DFT results

When an Ir atom occupying a Zr lattice site (Ir_Zr) in baddeleyite (zirconia) (defect charge -2, electron spin 1/2, point symmetry ~C1) is calculated with PBEsol on HSE06 geometries (remark: this charge is never the stable one), the total spin-up minus spin-down population of the Ir atoms is 0.75 electrons, the total spin-up minus spin-down population of the O atoms is 0.24 electrons and the total spin-up minus spin-down population of the Zr atoms is 0.01 electrons.
We ran PBEsol on HSE06 geometries on interstitial Ir in beta-Si3N4 (P63/m) (charge 0, spin 1/2, about C1 symmetry) and found that its total spin-up minus spin-down population of the Ir atoms is 0.73 electrons, its total spin-up minus spin-down population of the N atoms is 0.26 electrons and its total spin-up minus spin-down population of the Si atoms is 0.01 electrons.